Calculated properties

CsHf(OH)5 (space group Cm)
functional: r2SCAN meta-GGA
net magnetic moment μ: 0.00 μB per atom

Pb2HgO2I2 (space group C2/m)
functional: r²SCAN+rVV10
E_f: -0.91 eV/atom

RbCdSb (space group Pnma)
functional: HSE06+D3
net magnetic moment μ: 0.00 μB per atom

Sc2ON (space group I41/amd)
functional: r2SCAN meta-GGA
net magnetic moment μ: 0.00 μB per atom

Cs2RbLuF6 (space group Fm-3m)
functional: r²SCAN+rVV10
volumetric mass density: 4.97 g/cc
E_coh: 4.83 eV/atom

TiRh9 (space group P4/m)
functional: r2SCAN meta-GGA
net magnetic moment μ: 0.00 μB per atom

KLaMo2O6 (space group Fm-3m)
functional: r2SCAN meta-GGA
spin polarization of the current (negative for minority spin): 0.0 %
minimum plasma energy ħω_p over all directions: 3.35 eV
maximum plasma frequency over all directions: 3.35 eV
ρλ figure of merit: 20.8 10⁻¹⁶ Ω m²
product of bulk resistivity and mean free path along the most favourable axis: 20.8 10⁻¹⁶ Ω m²
ρ × λ (worst-case axis): 20.8 10⁻¹⁶ Ω m²

CsSnIBr2 (space group Pmc21)
functional: r²SCAN+rVV10
mean atomic volume: 40.2 A^3/atom

Sc2AlSi2 (space group P4/mbm), element: Al
functional: r²SCAN, with a core hole
average Al 2p3/2 core-electron binding energy (CEBE) in the core-hole approach: 72.94 eV
range of Al 2p3/2 core-level binding energies across sites: 0.00 eV

Ta2MoS6 (space group P3m1)
functional: rev-vdW-DF2
mean atomic volume: 18.8 A^3/atom

Cs2TiAs2 (space group Ibam)
functional: r²SCAN+rVV10
lowest optical phonon frequency at Γ: 42 cm-1
highest Γ-point phonon frequency including LO–TO splitting: 367 cm-1

P3NSe3 (space group R3)
functional: r²SCAN+rVV10
net magnetic moment μ: 0.00 μB per atom